Cs5Cd2Tl10 in #12 by GGA-PBEsol -> formation energy from the elements -0.14 eV/atom
ThRu4P12 in Im-3 by HSE -> calculated lowest direct bandgap 0.80 eV